Calculated properties

HfNbS₆Sn in R3 | r2SCAN+rVV10 | formation energy per atom -1.18 eV per atom
B₂BiO₇SbSr in R3 | SCAN (remark: doubtful: it includes the strain energy of another functional's geometry) | formation energy per atom -2.24 eV per atom
Ca₂HfO₄ in I4/mmm | DFT-PBEsol | formation energy per atom -3.22 eV per atom
F₆TiZn in Fm3̄m | vdW-DF | formation energy per atom -3.20 eV per atom